Computed values

r²SCAN+rVV10 run on FeCH3PO3·H2O in P2_1 finished: Neel temperature = 8.2 K
HSE06 + spin-orbit coupling run on hexagonal-diamond Ge in P6_3/mmc, n-type carriers finished: highest power factor over relaxation time (with a coefficient of at least 100 microvolt per K, 300 K) = 2.8 ×10¹⁰ W/(m K² s)